- GaTh5Se4 (I4/m): r²SCAN+rVV10 unscreened free-electron (Drude) plasma energy 3.83 eV, smallest eigenvalue of the unscreened plasma frequency tensor 3.23 eV, lowest-energy plasmon 13.34 eV, Q$_{LSP}$ (−ε′/ε″) at 633 nm 0.44, fraction of incident sunlight absorbed by an opaque specimen 41 %, T$_{lum}$ (film thickness 10 nm) 46 %
- CsNb(PO4)2 (C2/m): r²SCAN shifted to the HSE06 gap principal refractive index at 589 nm (axis inclined 25° to c) 1.75, n$_{b}$(589 nm) 1.76, real part of the refractive index at 589 nm with the electric field 28° off the a axis 1.79